Simulation summary

AgCuAl, film with its surfaces parallel to the (100) planes, around 8 Å in thickness; r²SCAN; work function: 4.15 eV
HfSnSe2S2 (Cm, No. 8); HSE; computed band gap: 1.35 eV
Si4Ge3C (P-43m, No. 215), neutral V_Ge, 32-atom host supercell, chemical potentials taken from the elemental phases; MACE-MPA-0 (machine-learned potential); defect formation energy: 1.29 eV
ScGeSbTe4 (R3m, No. 160), free-standing 2D crystal, 1-layer-thick film; DFT-LDA (remark: doubtful); ionization energy: 5.04 eV
chalcopyrite CuInSe2 (I-42d), (110) surface, 12.2 Å film; PET-OMAD-S (machine-learned potential); surface energy: 0.37 J/m2
K2Sb2HfS6 (P-3, No. 147), neutral S_i, 33-atom host supercell, chemical potentials taken from the elemental phases; r²SCAN+SOC (remark: doubtful: it includes the strain energy of another functional's geometry); defect formation energy: 1.03 eV
(010) GeSi4C surface (Imm2, No. 44), d_slab = 5.5 Å; GGA-PBEsol; work function: 4.83 eV
Ru3Ir5 (Amm2, No. 38); SCAN; density of states within about 0.4 eV of the Fermi level: 0.938 states/eV per atom
TaTiV2Si8 (C222, No. 21); GGA-PBE; density of states within about 0.4 eV of the Fermi level: 0.399 states/eV per atom; energy of mixing from TiVSi4 and TaVSi4 in the F222 structure: -0.419 meV/atom
ordered In0.5Ga0.5N (R-3m, No. 166); GGA-PBEsol; volume: 11.0 Å³/atom
HfTiBr5Cl3 (P1, No. 1); PBE+D3(BJ) (remark: doubtful); mean electron mass: 3.73 m_e
CaNi2Si (P6_3/mmc, No. 194); GGA-PBE (remark: doubtful: it includes the strain energy of another functional's geometry); energy of formation: -0.51 eV/atom